Computed values

rev-vdW-DF2 run on α-cristobalite SiO2(101) with 4.9 single silanols per nm², band of the umbrella of CH3 bonded to O (mixed with the antisymmetric deformation of CH3 bonded to O; 3 modes per cell) at the reacting site after the step O-H* + Si(nPr)(OMe)3 → O-Si(nPr)(OMe)2* + MeOH, 1.6 nm² cell (remark: not checked against measurements; the product may have lower forms) finished: integrated IR absorption intensity per cell, polarised along the surface normal = 2.9 km/mol